Ta3GaC (space group Cmcm), dilute Li solute | DFT-r2SCAN | solution energy of Li: 0.93 eV | solution energy of Li at the solubility limit: 1.48 eV | misfit volume of Li: -1.1 Å^3